- B1 magnesium monoxide, substitutional Tc on the Mg site (Tc$_\text{Mg}$), charge 0, spin 1/2, about D4h symmetry: HSE06 total magnesium spin population 0.01 electrons, total oxygen spin population 0.15 electrons, total technetium spin population 0.83 electrons